monoclinic HfO2 (P21/c), S on O's site next to S on O's site, charge -1, spin 1/2, on the O site with 3 Hf at a mean 2.08 Å and the O site with 3 Hf at a mean 2.08 Å, about C1 symmetry | PBEsol on HSE06 geometries | total spin population on the Hf atoms 0.63 electrons | total spin population on the O atoms 0.35 electrons | total spin population on the S atoms 0.02 electrons
loss of one H atom from adsorbed CHC to the Al/Ru-terminated RuAl(110) surface, leaving C2* and H* | rev-vdW-DF2 (remark: this method missed its lab check) | ETS − EIS, with the adsorbed reactant as initial state 1.20 eV
amorphous multicomponent oxide with In, Ga and Zn cations in a mole ratio of 2:1:1, O atom (neighbours Ga at 1.92 Å (which has 5 O), Ga at 1.98 Å (5 O), Zn at 2.04 Å (4 O), In at 2.29 Å (6 O)), pristine, quenched model 8, 1 eV broadening, energies calibrated against the measured ZnO peak | r2SCAN with half a core hole (remark: such values missed their lab check; a learned potential made the glass) | leading-edge position of the O K-edge XAS at σ_abs = 0.25 Mb 532.25 eV | centroid energy of the O K-edge absorption spectrum between 528 and 548 eV 539.08 eV | location of the 1st of 4 maxima in the O K-edge absorption cross-section 534.2 eV | position of the 2nd of 4 oxygen K-edge absorption peaks 537.8 eV | O K-edge photoabsorption peak location (no. 3 of 4) 539.5 eV | position of the 4th of 4 absorption peaks at the O K edge 542.9 eV
surface step Ir(acac)3* → Ir(CH3C(O)CC(CH3)O)(acac)2* + H* on a slab of Ir(111) carrying 11.2 preadsorbed Al atoms per nm², 1.61 nm² cell, acac: acetylacetonate | harmonic transition-state theory on optB88-vdW//rev-vdW-DF2 (remark: the same calculation in rev-vdW-DF2 missed its lab check on clean surfaces' barriers; the surface itself rearranges; the layer rearranges into a higher form than its reference, and a lower one may exist; the search may have missed a lower arrangement of the layer; may be too fast, as any rise to the separated fragments isn't counted) | log10(k1/s⁻¹), forward step, T = 200 °C 0.7 | log10(k1/s⁻¹), forward step, T = 300 °C 2.9 | log10(k1/s⁻¹), forward step, T = 400 °C 4.4 | log10 of the reactive sticking probability at 300 °C 0.0
fourth transition state in the aqueous cleavage of the Ge-O bond of GeF3-OSi(OH)3 (a cluster model of a silicate of Ge) by HF, 3 further explicit waters, etchant at 1 mol/L, associative path; at this point: Ge-O breaks and H transfer | ωB97M-V/SMD//B3LYP-D4 | Wiberg bond index (WBI) for the Ge-O bond to the departing group 0.03 | intrinsic atomic orbital partial charge on the central germanium atom 1.91 e | IAO atomic charge on the departing O atom -0.92 e
rock-salt tantalum carbide (No. 225), Hf_Ta center | DFT-PBEsol (remark: not checked against measurements) | elastic dipole P, with Pij = P δij (positive for expansion of the host) 4.5 eV
4H-silicon carbide, (P_Si–N_i) defect complex, lowest-energy configuration for each charge state | DFT-HSE06 (remark: not checked against measurements) | relaxation volume in charge state 0 7.9 Å3 | slope of the defect formation energy versus biaxial strain in the (001) plane (tensile positive) for charge state 0 -336 meV/% | minimum ∂E_form/∂ε over orientations, uniaxial tension along [100] with lateral relaxation, charge state 0 -217 meV/% | highest slope of formation energy vs. tensile strain among defect orientations, uniaxial stress along [100], charge 0 36 meV/%
Os2Al3 (I4/mmm), free-standing 1.42 nm thick (001) film, 10 atomic layers, both faces Al-terminated and cut 1.26 Å above the next Os layer | PBEsol on rescaled r2SCAN geometries (remark: not checked against measurements) | E − E_bulk per atom at 0 K 0.197 eV per atom | excess energy normalized by the nominal surface area at 0 K 1.64 J/m2
amorphous multicomponent oxide with In, Ga and Zn cations in a mole ratio of 1:4:1, O atom (of a hydroxyl; neighbours Ga at 1.92 Å (which has 5 O), Ga at 1.92 Å (5 O); H at 0.973 Å; 0.97 Å from the defect) at an O vacancy holding two H (charge +2; as one H on metal and a hydroxyl; the missing O was bonded to 2 Ga and 1 Zn; nearest metals Ga at 1.8 Å, Ga at 1.9 Å, Zn at 2.6 Å, Ga at 2.9 Å and Ga at 3.7 Å) | DFT-r2SCAN (remark: not checked against measurements; a learned potential made the glass; without the cell's charged background, about 0.2 eV higher per unit of positive charge; with the core hole its sign may differ) | O 1s XPS binding energy shift (initial-state approximation) referenced to the mean of all O sites in the defect-free film 0.98 eV | initial-state oxygen 1s core-electron binding energy minus that of the same atom without the defect 1.05 eV
Si(100)-(2×1), with one NH2 and one H on each dimer, and every NH2 on the same side of the row, etch step (*Si)2(*SiH)Si(NH2) + HCl(g) → (*Si)2SiCl(NH2) + *SiH2 (HCl breaking the Si-Si dimer bond), 1.18 nm² cell | HSE06-D3(BJ)//r2SCAN+rVV10 (remark: not checked against measurements; a proton is already shared or passed in the adsorbed state) | reactant adsorption energy (negative if bound) -0.97 eV
amorphous multicomponent oxide with In, Ga and Zn cations in a mole ratio of 10:1:1, In atom (bonded to 6 O; 3.88 Å from the defect) at interstitial H (charge -1; as H on metal; nearest metals In at 1.7 Å, In at 2.0 Å, In at 3.1 Å, In at 3.5 Å and Ga at 3.7 Å) | HSE06 on r2SCAN geometries (remark: such values missed their lab check, which had only other elements; a learned potential made the glass; usually not the lowest form at this charge) | ¹¹⁵In nuclear quadrupole coupling constant (C_Q) 189 MHz
p(2×2) asymmetric-dimer phase of clean Si0.5Ge0.5(100), Cl atom (bonded to Si; Cl-Si 2.11 Å; one of 4 alike) of intact adsorbed Si2Cl6, areal coverage of 0.82 per square nanometer | PBEsol ΔSCF on r2SCAN+rVV10 geometries (remark: not checked against measurements; one random arrangement of the alloy; at best metastable, as a reacted form is lower) | EB(Cl 2p3/2) − EB(Cl 2p3/2, Cl bonded to Si in Si2Cl6 gas) -2.48 eV
alpha-alumina (No. 167), (Ca_Al–V_O) defect complex, charge state +1 | DFT-r2SCAN (remark: such values missed their lab check) | O 1s binding energy shift from the defect-free crystal in the initial-state approximation, for one atom 2.4 Å from the defect centre (lower value of 2 site types at this distance) -0.27 eV | initial-state ΔEB(O 1s) w.r.t. perfect crystal (one atom at r = 2.4 Å from defect center, higher-valued of 2 site types at this r) -0.04 eV | initial-state ΔEB(O 1s) w.r.t. perfect crystal (avg. of 2 atoms at r = 2.5 Å from defect center, lower-valued of 2 site types at this r) -0.45 eV | initial-state ΔEB(O 1s) w.r.t. perfect crystal (one atom at r = 2.5 Å from defect center, higher-valued of 2 site types at this r) 1.03 eV | initial-state O 1s core-level binding energy shift relative to the pristine crystal for an atom 2.6 Å from the defect center 0.81 eV | initial-state O 1s core-level binding energy shift relative to the pristine crystal for an atom 2.7 Å from the defect center 0.94 eV
CH3CH2I* → CH3CHI* + H* on Rh(111) precovered with 3.0 CH2CHCH2/nm², in-plane cell area 1.01 nm² | rev-vdW-DF2 (remark: this method missed its lab check on clean surfaces' barriers; the layer rearranges into a higher form than its reference, and a lower one may exist; an adsorbed state may be short-lived; the barrier may be too high, as the path starts above the reactants' lowest state) | reverse activation energy relative to the separately adsorbed products 0.70 eV
the third transition state in the aqueous oxidation of the Si-H bond of SiH(OH)2-H by peracetic acid, 3 further explicit waters, etchant at 1 mol/L, multistep oxidation; at this point: H-O forms, Si-H breaks and O-O breaks | B3LYP-D4/C-PCM | Si–H distance to the leaving group 1.586 Å | magnitude of the imaginary wavenumber 571 1/cm
loss of one Cl atom from adsorbed SiClF3 to the Si/Ti-terminated Ti5Si3(0001) surface, leaving SiF3* and Cl* | harmonic transition-state theory on optB88-vdW//rev-vdW-DF2 (remark: the same calculation in rev-vdW-DF2 missed its lab check on barriers; the program warned about an electronic state) | log10(k1/s⁻¹), forward step, T = 200 °C 8.7 | log10(k1/s⁻¹), forward step, T = 300 °C 9.5 | log10(k1/s⁻¹), forward step, T = 400 °C 10.1 | log10 of the backward rate constant in site⁻¹ s⁻¹ at 300 °C and unit coverages -6.6 | log10 of the reactive sticking probability at 300 °C 0.0
hafnon (hafnium silicate), (Si_Hf–V_Hf) defect complex, charge -1, spin 1/2, about C1 symmetry, nucleus: Si with 4 O at 1.61 to 1.70 Å, 1.7 Å from the atom with the most spin | r2SCAN on HSE06 geometries | Voronoi atomic spin population ρ -0.009 electrons
zinc-blende GaP (F-43m), Si on Ga's site next to interstitial H, charge +1, spin 1/2, about C3v symmetry, nucleus: H with 1 P at 1.62 Å and 1 Si at 1.63 Å, part of the defect, 1.62 Å from the atom with the most spin | DFT-HSE06 (remark: this charge is never the stable one) | ¹H A-tensor principal component of least magnitude -18.0 MHz | middle principal ¹H HFC value by magnitude -100 MHz | ¹H HFC Azz (principal value of largest magnitude) -100 MHz
gaseous AlH(NH2)2 | ωB97X-D3(BJ) | electric dipole moment 1.19 D
the aqueous cleavage of the Zr-O bond of Zr(OH)3-OZr(OH)3 (a cluster model of ZrO2) by OH⁻, 3 further explicit waters, etchant at 1 mol/L, hydrolysis | LC-ωPBE-D3(BJ)/SMD//B3LYP-D4 (remark: this method missed its lab check; includes the metal's uptake of water; the metal may hold too few waters; forms with a further bridge, which can be much lower, were left out) | reactant-complex free energy at 25 °C, referenced to the free reactants -109.7 kJ mol⁻¹ | ΔGTS relative to the free reactants for Zr–O bond scission at 25 °C -62.0 kJ mol⁻¹
CoSi (P213), free-standing 0.62 nm thick (110) film, 12 atomic layers, both faces Si-terminated and cut 0.58 Å above the next Co/Si layer, with 3.7 Cl atoms/nm² adsorbed in an ordered layer on the top face, 300 K, current along [1-10] | RPBE on rescaled r2SCAN geometries (remark: not checked against measurements; functionals differ widely on its moments) | ballistic Landauer conductance per unit width at μ − EF = -0.2 eV 2.01 G₀/nm | ballistic Landauer conductance per unit width at μ − EF = -0.1 eV 2.67 G₀/nm | ballistic Landauer conductance per unit width at μ − EF = +0.1 eV 2.70 G₀/nm | ballistic Landauer conductance per unit width at μ − EF = +0.2 eV 2.58 G₀/nm
α-cristobalite SiO2(101) with 4.9 single Si-OH groups per nm², reaction O-AlEt2* + O3 → O-AlEt(CH2CH2-OOOH)* (oxidant's insertion; following O-H* + AlEt3 → O-AlEt2* + C2H6; the grafted Al is bonded to one O and one OH of the surface), A = 1.63 nm² per surface cell | RPBE//r2SCAN+rVV10 (remark: not checked against measurements; a structure isn't fully relaxed; an electron probably moves on adsorption; its electronic state is in doubt; the surface has already gained unpaired spins) | adsorption energy before reaction (negative if bound) -0.83 eV
amorphous multicomponent oxide with In, Ga and Zn cations in a mole ratio of 2:1:2, O atom (bonded to 2 In and 1 Zn; to 2 In, 1 Ga and 1 Zn without the defect; 3.10 Å from the defect) at interstitial H (charge +1; as a hydroxyl; nearest metals Zn at 2.5 Å, In at 2.7 Å, Zn at 2.7 Å, In at 2.8 Å and In at 3.5 Å) | DFT-r2SCAN (remark: such values missed their lab check; a learned potential made the glass; includes a lasting rearrangement of the glass; the sign means little, as η is near 1) | ¹⁷O quadrupolar coupling constant C_Q -3.52 MHz | electric field gradient asymmetry parameter 0.91
vanadium nitride (No. 187), hafnium diffusion via vacancies, on the V sublattice, in a pair with one V vacancy | DFT-r2SCAN (remark: not checked against measurements; a structure wasn't relaxed in its final electronic state) | impurity–vacancy binding energy (positive if attractive) 0.88 eV